First-principles data

We ran PET-OMat-S (machine-learned potential) on TiRuIrAl (P4mm) (+1% uniaxial deformation along [110]) and found that its volume is 14.3 Å³ per atom.